formula, space group, case, functional, density of states within about 0.4 eV of the Fermi level [states/eV per atom]
Ta2V3Si, "P63/mmc, no. 194", (0001)-plane biaxial strain: +4.5%, LAK, 0.883